crystal; case; theory; remark; result
shorted capacitor of tetragonal (P4mm) PbTiO3 (001) between Ru(0001) electrodes; 11 cation planes thick, ending in TiO2, hcp Ru strained to fit the film, abrupt single-domain model; r²SCAN+rVV10; "not checked against measurements; a band edge is near the Fermi level in r2SCAN+rVV10, so carriers may spill into the film"; out-of-plane electric field in the film (negative when opposite to the polarization) -0.9 MV/cm
m-hafnium dioxide; Sr-Ti pair (Sr_Hf–Ti_Hf), charge -1, spin 1/2, about C1 symmetry, nucleus: Sr with 7 O at 2.27 to 2.55 Å, part of the defect, 4.45 Å from the atom with the most spin; PBEsol on HSE06 geometries; "this charge is never the stable one; the isotropic part lacks core polarization"; "isotropic ⁸⁷Sr hyperfine coupling constant -7.97 MHz; axial part (A∥ − A_iso)/2 of the ⁸⁷Sr hyperfine interaction -2.43 MHz"
diamond (carbon); Ge-C pair (Ge_C–C_i), charge -1, spin 1/2, about Cs symmetry, nucleus: C with 3 C at 1.33 to 1.40 Å, part of the defect and with the most spin; r²SCAN on HSE06 geometries; in a test radical the isotropic part was over 25% off the all-electron value; "¹³C isotropic hyperfine parameter a_iso 127 MHz; axial component b of the carbon-13 hyperfine tensor (A∥ = a + 2b) 80.6 MHz"
amorphous InGaZnO4 with 6.9 OH per nm²; "C atom (in C6H15O3Ti; bonded to H, O and 2 C; one of 2 alike) of the adsorbed product of the step O-Ti(OiPr)3* + H2O → O-Ti(OH)(OiPr)2* + iPrOH (earlier: Ti(OiPr)4 binds at O-H and loses OiPr as iPrOH), coverage 0.86 per nm²"; r²SCAN ΔSCF on r²SCAN+rVV10 geometries; "its lab check passed, but had no case like this; one small patch, and a learned potential made the glass; the surface is metastable, as it has a lower form; the product may have lower forms"; EB(C 1s) (adsorbate-free surface E_vac = 0, calibrated to one experimental line) 291.39 eV
monoclinic zirconium oxide; Sc-Ta pair (Sc_Zr–Ta_Zr), global-minimum configuration found for each charge state; DD-r²SCAN; not checked against measurements; "lowest eigenvalue of the elastic dipole tensor in charge state 0 (positive for lattice expansion) -8.7 eV; second-largest principal component of the elastic dipole tensor for charge state 0 (positive if the defect expands the lattice) -6.1 eV; largest principal value of the elastic dipole tensor in charge state 0 (positive for lattice expansion) -4.4 eV"
gas-phase ligand exchange Ti(N(CH3)2)3Cp + SiH2Cl2 → Ti(N(CH3)2)2CpCl + SiH2ClN(CH3)2; -; transition-state theory with Eckart tunneling on ωB97M-V//ωB97X-D3(BJ); not checked against measurements; "log10 of the per-collision reaction probability at 100 °C in the high-pressure limit -11.7; log10 of the per-collision reaction probability at 200 °C in the high-pressure limit -11.0; log10 of the per-collision reaction probability at 300 °C in the high-pressure limit -10.5; log10 of the per-collision reaction probability at 400 °C in the high-pressure limit -10.1"
one Cl2 molecule on free-standing monolayer h-BN with a pyrene-shaped 16-atom pore (four fused rings) whose 10 edge atoms are each terminated by one H; relaxed defect with distinct sides, one designated upper; r²SCAN+rVV10; "r2SCAN+rVV10 missed its lab check on the few such cases measured; bonds of the sheet break open; the molecule pulls one of the sheet's atoms from its place; HCl comes free of the sheet; one such state, which may not be the lowest"; energy relative to the free gas (dissociated) -2.59 eV
amorphous indium gallium zinc oxide with an atomic ratio of In:Ga:Zn = 2:1:1; "O atom (bonded to 1 In and 2 Ga; 2.66 Å from the defect) at an O vacancy holding two H (charge 0; as two H on metals; the missing O was bonded to 3 In; nearest metals In at 1.9 Å, In at 2.1 Å, In at 2.3 Å, In at 3.1 Å and Ga at 3.4 Å)"; HSE06 on r²SCAN geometries; "such values missed their lab check; a learned potential made the glass"; nuclear quadrupole coupling constant C_Q of ¹⁷O 4.25 MHz